Simulation summary

At the TASK level, In_Al near the a-Al2O3/a-InGaZn4O7 interface (0.2 Å from interface 1 in a-InGaZn4O7, coordinated by 5 O) (remark: one site in one model; shallow levels aren't counted) shows a stable charge across the gap of amorphous InGaZn4O7 of 0.00 e.
According to TASK, O-deficient site (V_O) with added H close to the a-HfO2/a-InGaZn4O7 interface (depth in a-HfO2 = 5.4 Å, relative to interface 1) (remark: one site in one model; shallow levels aren't counted; the passivant doesn't stay bonded at the defect; the defect moves or rebonds away from this site) has a stable charge across the gap of amorphous InGaZn4O7 of 3 e.